DFT results

We ran DFT-PBEsol on Sc₂Cu₂Sn(100) (#127) (3.5 Å thick) and found that its calculated electronic band gap is 0.00 eV.

We ran DFT-PBEsol on ScHfSn (#129) and found that its wavenumber of the lowest-lying optical phonon at the Brillouin zone centre (negative if imaginary) is 85.59 cm^-1.

We ran hybrid DFT (HSE06) on a Cd dopant on a Fe site (Cd_Fe) in CuFeI₄ (#5) (substitution level 1/6) and found that its calculated largest eigenvalue gap in the neighborhood of the Fermi level is 1.367 eV, its net magnetic moment of the simulation cell (spin only) is 4 μ_B and its maximum spin magnetic moment on a single atom is 3.814 μ_B.

We ran DFT (r2SCAN) on Ti₄AuZnC₂ (#187) and found that its E_form is -0.71 eV/atom.

When NiS₂(100) (#58) (9.0 Å thick) is calculated with hybrid DFT (HSE06) (remark: doubtful: it includes the strain energy of another functional's geometry), the surface energy σ is 0.52 J/m².

We ran DFT (r2SCAN) on a Re dopant on an In site (Re_In) in wolframite-type InVO₄ (#13) (substitution level 1/4) and found that its calculated largest eigenvalue gap in the neighborhood of the Fermi level is 1.272 eV and its calculated E_gap (HOMO-LUMO) is 0.052 eV.

We ran HSEsol on a 2D form of MgI₂ (#156) (N = 4 layers) and found that its E_vac − E_VBM is 7.07 eV.

We ran DFT-PBEsol on a neutral Zr vacancy (V_Zr) in ZrAu₆Ag (#12) (relative to the pure elements, supercell of 32 atoms) and found that its formation enthalpy is 2.93 eV.

When Zn₂CdS₃(110) (#36) (5.8 Å thick) is calculated with DFT (LDA), the electron affinity χ is 3.95 eV.

We ran WC on Mn3Ge (Pm-3m) (remark: doubtful: it includes the strain energy of another functional's geometry) and found that its E_form is -0.04 eV/atom.

When a neutral Ir vacancy in SrMg8Ir4 (I4/mmm) (52-atom cell) is calculated with HLE17 (remark: doubtful: the cell's symmetry or starting geometry may have kept it from a lower structure), the density of electronic states g(E) within roughly 0.4 eV on either side of the Fermi level is 0.520 states/eV per atom.

When Ru₅Rh(112̄0) (#187) (4.0 Å thick) is calculated with DFT-PBEsol, the electron work function is 4.57 eV.

We ran DFT-PBEsol on Nb₃WCN₃ (#156) and found that its elastic stiffness c33 is 822.8 GPa, its elastic stiffness c44 is 242.4 GPa, its ν_VRH is 0.229, its aggregate compressional wave velocity V_P is 8.059 km s⁻¹, its speed of sound (shear waves, polycrystal) is 4.777 km s⁻¹ and its Debye temperature (elastic) is 717.4 K.

We ran r²SCAN+SOC on an Al dopant on a Sn site (Al_Sn) (6-fold site) in PdNiAu₂Sn₄ (#10) (substitution level 1/16) and found that its density of electronic states g(E) within roughly 0.4 eV on either side of the Fermi level is 0.395 states/eV per atom.

We ran MS-B86bl on a Ta dopant on a Ti site (Ta_Ti) in Ti₂RuAu (#123) (substitution level 1/16) and found that its density of electronic states g(E) within roughly 0.4 eV on either side of the Fermi level is 0.776 states/eV per atom.

When a (100) film of WB (about 10 Å thick, with V for the outermost W) is calculated with DFT (r2SCAN), the density of electronic states g(E) within roughly 0.2 eV on either side of the Fermi level is 0.410 states/eV per atom, the spin polarisation near the Fermi level is 4.81 % and the maximum spin magnetic moment on a single atom is 1.248 μ_B.